Q: What does BEEF-vdW give for La4Ni4Ge2AsP [Imm2, #44] (remark: doubtful: it includes the strain energy of another functional's geometry)?
A: The E_mix (ref. La2Ni2GeAs and La2Ni2GeP, both P-6m2) is -1.122 meV per atom.